{"formula": "Si(111), with one H on each top Si atom", "case": "reaction Si-H* + SiCl4 → Si-SiCl3* + HCl (ligand exchange on a hydrogen-ended surface), 1.15 nm² cell", "xc": "transition-state theory on HSE06-D3(BJ)//r2SCAN+rVV10 with a CCSD(T) cluster correction", "remark": "not checked against measurements", "log10 of the pseudo-first-order rate constant (s⁻¹) for reaction of a free site with the gas at 1 Torr and 100 °C": -33.0, "log10 of the pseudo-first-order rate constant (s⁻¹) for reaction of a free site with the gas at 1 Torr and 200 °C": -25.5, "log10 of the pseudo-first-order rate constant (s⁻¹) for reaction of a free site with the gas at 1 Torr and 300 °C": -20.6, "log10 of the pseudo-first-order rate constant (s⁻¹) for reaction of a free site with the gas at 1 Torr and 400 °C": -17.2, "log10 of the first-order rate constant in s⁻¹ for barrier crossing from the adsorbed state at 100 °C": -26.2, "log10 of the first-order rate constant in s⁻¹ for barrier crossing from the adsorbed state at 200 °C": -17.9}
{"formula": "clean Si(001)-2×1", "case": "reaction SiH4(g) → SiH3* + H* (dissociative adsorption; SiH3 goes to the C atom and H to the Si atom) at the two atoms of one dimer (bare Si and bare C), 2.36 nm² cell", "xc": "transition-state theory on r2SCAN+rVV10", "remark": "this method missed its lab check on barriers", "log10 of the gas-surface reaction rate in s⁻¹ per free site at a reactant gas pressure of 1 Torr and 400 °C": 3.8, "log10 of the gas-surface reaction rate in s⁻¹ per free site at a reactant gas pressure of 1 Torr and 600 °C": 3.6, "log10 of the gas-surface reaction rate in s⁻¹ per free site at a reactant gas pressure of 1 Torr and 800 °C": 3.5, "log10 of the gas-surface reaction rate in s⁻¹ per free site at a reactant gas pressure of 1 Torr and 1000 °C": 3.4, "log₁₀ of the first-order rate constant for reaction from the adsorbed state, in s⁻¹, at 400 °C": 11.0, "log₁₀ of the first-order rate constant for reaction from the adsorbed state, in s⁻¹, at 600 °C": 11.2}